First-principles data

Formula; Symmetry; Theory; Result
Mg4Mn4SiGe3; #107; DFT-PBEsol; "density of states within about 0.4 eV of the Fermi level 0.544 states/eV per atom; spin polarisation near the Fermi level -10.80 %; shear modulus (Hill average) 54.36 GPa; Young's modulus (Hill average) 136.7 GPa; highest zone-centre vibration of the computed cell 357.6 cm⁻¹; largest spin moment on one atom 1.978 μB"
Lu2AgC; R-3m; DFT (r2SCAN); theoretical band gap 0.00 eV